Calculated properties

At the PBEsol level, ordered Mg0.25Hg0.75Se0.25Te0.75 (No. 160) shows a single-crystal elastic constant C44 of 10.76 GPa, a Hill-averaged Poisson ratio of 0.363, a longitudinal sound velocity vl (polycrystalline) of 2.917 km s⁻¹, a polycrystalline transverse sound velocity of 1.354 km s⁻¹ and a θD from the mean sound velocity of 141.9 K.

According to PBEsol, Mo6RuAg (No. 200) has a lowest optical phonon frequency at Γ (imaginary shown as negative) of 92.50 cm⁻¹.

At the r²SCAN+D3(BJ) level, hafnium(IV) sulfide (HfS2) (No. 227) shows an average volume per atom of 22.6 Å3/atom.

At the r2SCAN level, ZrNiSb (No. 186) (on the lattice of TiNiSb) shows a ρλ product along [001] of 10.52 10⁻¹⁶ Ω m².

At the EAM (force field) level, Mg2NiAl3 (No. 194) shows a single-crystal elastic constant C44 of 26.77 GPa, a Hill-averaged Poisson ratio of 0.358, a longitudinal sound velocity vl (polycrystalline) of 6.300 km s⁻¹, a polycrystalline transverse sound velocity of 2.965 km s⁻¹ and a θD from the mean sound velocity of 383.2 K.

At the LDA level, Cd3SnSe4 (No. 121) (remark: doubtful: the cell is unstable against strain in DFT) shows a single-crystal elastic constant C11 of 57.92 GPa, a single-crystal elastic constant C12 of 46.67 GPa, a single-crystal elastic constant C13 of 45.95 GPa, a single-crystal elastic constant C33 of 57.79 GPa and a single-crystal elastic constant C44 of -12.46 GPa.

At the HSE06 level, Pt3Cu2Ga (No. 10) shows a near-Fermi-level density of states (DOS, window half-width ≈ 0.4 eV) of 0.256 states/eV per atom.

At the SevenNet-0 (machine-learned potential) level, AlLa3Y2 (No. 123) shows a formation energy of -0.10 eV per atom.

According to r2SCAN, NaBaAgGeSe4 (No. 82) (remark: doubtful) has an electron effective mass of 0.63 m₀.

According to HSE06, ordered CsCdBr0.5Cl2.5 (No. 8) (on the lattice of Cs2Pb2BrCl5) has a theoretical energy gap of 3.75 eV.

According to PET-OMat-S (machine-learned potential), K2SnMg2Te4 (No. 12) (on the lattice of Tl2SnMg2Te4) (remark: without LO-TO splitting) has a maximum zone-center phonon frequency (no LO-TO splitting) of 293 cm⁻¹.

At the HSE06 level, TiNbZn2 (No. 123) (+2% uniaxial strain along [100], other dimensions held) shows a near-Fermi-level density of states (DOS, window half-width ≈ 0.2 eV) of 0.484 states/eV per atom, an average Fermi velocity of 5.088 10⁵ m/s, an energy difference ΔE with respect to the unstrained lattice of 3.996 meV per atom and an applied uniaxial stress (σ > 0 for tension) of 4.033 GPa.